DFT results

When Au₂NiSn [#160] (sheared by +3.6% between the [1-100] and [0001] axes) is calculated with HISS, the average DOS within approximately ±0.2 eV of the Fermi level is 0.335 states/eV per atom, the mean carrier speed at the Fermi energy is 9.560 10⁵ m/s, the strain energy is 1.159 meV atom⁻¹ and the shearing stress (τ) is 0.461 GPa.
When AuGe4GaSb4 [P2] (at 3 GPa) is calculated with DFT (r2SCAN) (remark: doubtful: this method may have relaxed the cell to another structure than the given one), the mean atomic volume is 23.3 Å^3/atom.
We ran revTPSS on TaRu3 [Pmm2] and found that its average DOS within approximately ±0.2 eV of the Fermi level is 0.958 states/eV per atom and its mean carrier speed at the Fermi energy is 3.726 10⁵ m/s.
When CsGeBiI6 [P-31c] is calculated with DFT-LDA (remark: doubtful: it includes the strain energy of another functional's geometry), the formation energy is -0.95 eV/atom.